DFT results

Compound & Space group & Case & Functional & Remark & Result \\
\hline
Ba2AgSbO6 & I4/m, No. 87 & temperature: 300 K & r²SCAN & - & upper cut-off frequency enclosing 50% of the integrated spectral thermal conductivity κ(ω) for 100 nm grains 73 cm⁻¹; upper cut-off frequency enclosing 90% of the integrated spectral thermal conductivity κ(ω) for 100 nm grains 191 cm⁻¹ \\
BaPd2O3 & I41/amd, No. 141 & - & r²SCAN & - & phonon cutoff frequency 680 cm⁻¹; highest Γ-point LO phonon wavenumber 680 cm⁻¹; mean phonon frequency 297 cm⁻¹; Debye temperature from the first moment of the phonon density of states 570 K; widest gap in the phonon density of states 141 cm⁻¹; E_ZPE 55.2 meV atom⁻¹ \\
TiVF6 & R-3, No. 148 & temperature: 300 K & r2SCAN+U & - & lattice contribution to the thermal conductivity along a within one grain of size 100 nm 5.0 W/m·K; intragrain lattice thermal conductivity along b for a grain size of 100 nm 5.0 W/m·K; lattice thermal conductivity along the c axis within a single 100 nm grain 6.5 W/m·K \\
SmOF & R-3m, No. 166 & - & r²SCAN & - & Frohlich constant for electrons 4.35; electron polaron stabilization energy 280 meV; Frohlich coupling strength for holes 6.45; mean longitudinal optical phonon energy 61 meV \\
ordered ZnSe0.25S0.75 & P-43m, No. 215 & - & r²SCAN & - & slope of E_g(T) at T = 300 K -0.46 meV/K; zero-point motion correction to the bandgap -112 meV; E_g(300 K) − E_g(static lattice) -199 meV; temperature-induced bandgap shift from 0 K to 300 K -87 meV; Tr(ε_∞)/3 5.70 \\
tetragonal ZnP2 & - & temperature: 600 K & r²SCAN & - & phonon thermal conductivity along the a axis 9.3 W/m·K; lattice thermal conductivity along the b axis 9.3 W/m·K; κ_ph ∥ c 8.2 W/m·K \\
Ca2NH & Fd-3m, No. 227 & temperature: 600 K & r²SCAN & - & lattice thermal conductivity (k_L) 4.2 W/m·K; isotopically pure lattice thermal conductivity 4.2 W/m·K; phonon thermal conductivity for a grain size of 100 nm 3.1 W/m·K; phonon thermal diffusivity D_ph 1.7 mm²/s; C_V/V 2.40 MJ/(m³ K); anharmonic linewidth/frequency (heat-capacity-weighted, %) 5.8 \\
Tl4GeS4 & Cc, No. 9 & holes & r2SCAN + SOC & - & thermoelectric power at 600 K and a carrier density of 1e+18 cm⁻³ 716 uV/K; thermoelectric power at 600 K and a carrier density of 1e+19 cm⁻³ 518 uV/K; thermoelectric power at 600 K and a carrier density of 1e+20 cm⁻³ 318 uV/K; thermoelectric power at 600 K and a carrier density of 1e+21 cm⁻³ 115 uV/K \\
ScGaO3 & P63cm, No. 185 & - & r²SCAN & signs depend on the cell's orientation & r33 Pockels coefficient -1.41 pm/V; r51 Pockels coefficient 0.61 pm/V; r13 Pockels coefficient 0.10 pm/V \\
ScGe & Cmcm, No. 63 & - & r²SCAN & - & dimensionless electron–phonon coupling (EPC) strength λ 0.27; share of the total EPC constant due to the three lowest-frequency phonon branches 35 %; critical temperature for superconductivity 0.00 K; anisotropic superconducting transition temperature 0.00 K; renormalized Sommerfeld coefficient γ_0(1 + λ_ep) 2.8 mJ/(K² mol of formula units); total density of states at E_F (spin up + spin down) 0.47 per eV per atom \\
As4S4 & C2/c & - & r2SCAN+rVV10 & - & mean phonon frequency ⟨ω⟩ for As atoms 164 cm⁻¹; mean phonon frequency ⟨ω⟩ for S atoms 247 cm⁻¹ \\
ordered Hf0.5Zr0.5S2 & C2/m, No. 12 & - & r2SCAN and r2SCAN+rVV10 & - & highest polar longitudinal optical phonon frequency 342 cm⁻¹ \\
Sr4BiNTe & I4mm & - & r2SCAN+rVV10 & - & 1D u_rms(Sr) at 0 K 0.046 Å; 1D u_rms(Bi) at 0 K 0.036 Å; 1D u_rms(N) at 0 K 0.063 Å; 1D u_rms(Te) at 0 K 0.042 Å \\
PbZrO3 & P21/c, No. 14 & temperature: 300 K & r²SCAN & - & lattice contribution to the thermal conductivity along a within one grain of size 100 nm 1.8 W/m·K; intragrain lattice thermal conductivity along b for a grain size of 100 nm 2.4 W/m·K; lattice thermal conductivity along the c axis within a single 100 nm grain 2.2 W/m·K \\
PtS2 & R-3m, No. 166 & holes & HSE06 + SOC & - & thermoelectric power at 600 K and a carrier density of 1e+18 cm⁻³ 714 uV/K; thermoelectric power at 600 K and a carrier density of 1e+19 cm⁻³ 516 uV/K; thermoelectric power at 600 K and a carrier density of 1e+20 cm⁻³ 317 uV/K; thermoelectric power at 600 K and a carrier density of 1e+21 cm⁻³ 118 uV/K \\
SnO(SeO3) & Ima2, No. 46 & - & r²SCAN & - & mean phonon frequency ⟨ω⟩ for Sn atoms 206 cm⁻¹; mean phonon frequency ⟨ω⟩ for Se atoms 260 cm⁻¹; mean phonon frequency ⟨ω⟩ for O atoms 437 cm⁻¹ \\
NaBa3SbO6 & R-3c, No. 167 & - & r²SCAN & - & root mean square atomic displacement (O, ∥ c, 298 K) 0.088 Å; square root of the mean-square displacement (MSD) of O along an axis normal to c at 298 K 0.094 Å \\
zincblende AlP & F-43m, No. 216 & holes & HSE06 + SOC & - & thermoelectric power at 600 K and a carrier density of 1e+18 cm⁻³ 683 uV/K; thermoelectric power at 600 K and a carrier density of 1e+19 cm⁻³ 485 uV/K; thermoelectric power at 600 K and a carrier density of 1e+20 cm⁻³ 290 uV/K; thermoelectric power at 600 K and a carrier density of 1e+21 cm⁻³ 116 uV/K \\
Ca2MnTiO6 & P21/c, No. 14 & temperature: 300 K & r2SCAN+U & - & lattice thermal conductivity (k_L) 7.0 W/m·K; isotopically pure lattice thermal conductivity 7.1 W/m·K; phonon thermal conductivity for a grain size of 100 nm 5.1 W/m·K; phonon thermal diffusivity D_ph 2.4 mm²/s; C_V/V 2.97 MJ/(m³ K); anharmonic linewidth/frequency (heat-capacity-weighted, %) 2.0 \\
ScCr6Ge6 & Amm2 & - & r²SCAN & - & phonon cutoff frequency 342 cm⁻¹; mean phonon frequency 188 cm⁻¹; Debye temperature from the first moment of the phonon density of states 361 K; widest gap in the phonon density of states 0 cm⁻¹; E_ZPE 35.0 meV atom⁻¹; specific heat at constant volume at 298 K 0.379 kJ/(kg K) \\
ordered W0.5Mo0.5S2 & Amm2, No. 38 & - & r2SCAN and r2SCAN+rVV10 & signs depend on the cell's orientation & ionic contribution to the electro-optic coefficient r13 -0.08 pm/V; ionic contribution to the electro-optic coefficient r51 -0.07 pm/V; ionic contribution to the electro-optic coefficient r33 0.12 pm/V; ionic contribution to the electro-optic coefficient r23 0.04 pm/V; ionic contribution to the electro-optic coefficient r42 0.01 pm/V \\
HgSnS & P21/m, No. 11 & - & r2SCAN + SOC & The undoped crystal's own electrons and holes change the coefficient by 10 μV/K or more up to 10²⁰ per cm³ at 300 K, up to 10²⁰ at 600 K and up to 10²⁰ at 900 K, and the second set's often at heavier doping and lower temperature too. Those values hang on the overlap, and on giving electrons and holes the same relaxation time. r2SCAN can close a real gap. HSE06 gives these bands no gap & undoped thermopower S at 300 K with relaxation time inversely proportional to the DOS 23 uV/K; undoped thermopower S at 600 K with relaxation time inversely proportional to the DOS 26 uV/K; undoped thermopower S at 900 K with relaxation time inversely proportional to the DOS 24 uV/K \\
Rb4ThO4 & C2/m, No. 12 & temperature: 300 K & r²SCAN & - & median speed of heat-carrying phonons along the lowest-κ direction 1.1 km s⁻¹; median phonon lifetime (heat-carrying modes, minimum-κ direction) 17 ps \\
9R-BaMnO3 & R-3m & at 300 K & r2SCAN+U & - & phonon thermal conductivity along the a axis 5.9 W/m·K; lattice thermal conductivity along the b axis 5.9 W/m·K; κ_ph ∥ c 7.1 W/m·K \\